First-principles data

compound; symmetry; system; theory; average volume per atom [A^3/atom]
intermetallic Au3In2; P-3m1, no. 164; -; r2SCAN-L; 22.0
CuV2O6 (copper vanadium oxide); P-1, no. 2; under uniaxial strain of -1% in the [001] direction; MACE-MPA-0+D3(BJ) (machine-learned potential); 12.2
TiMnCo2; P4/mmm; -; MACE-MPA-0 (machine-learned potential); 12.4
C4Si; R3m, no. 160; under uniaxial strain of +1.2% in the [0001] direction; r2SCAN; 7.7
SrCuInS3 (strontium copper indium sulfide); Cmcm, no. 63; under uniaxial strain of -1.5% in the [001] direction; PBEsol; 20.0
ordered Ta1.5Nb0.5Mo; I4/mmm, no. 139; under biaxial strain of -0.5% in the (001) plane; r2SCAN; 17.0
intermetallic AgCuNiSn; Pmmm, no. 47; -; PET-OMat-S (machine-learned potential); 15.4
In5GaP6 (indium gallium phosphide); P3m1, no. 156; under biaxial strain of -2% in the (0001) plane; PBEsol; 23.8